{"compound": "Cs₄KPu₃Cl₁₂", "space_group": "Im-3m", "method": "r²SCAN+U", "ΔHf [eV per atom]": -2.3}
{"compound": "Zn2Fe7O12", "space_group": "I41/amd", "method": "r²SCAN+U shifted to the HSE06 gap", "calculated absorption onset energy minus bandgap [eV]": 2.12, "absorption threshold for vertical transitions at α = 10 μm⁻¹ [eV]": 3.30, "coefficient of direct absorption for 589 nm light [per μm]": 0.00, "limiting efficiency of a 0.5-micrometre-thick solar cell based on the direct absorption spectrum [%]": 1.4}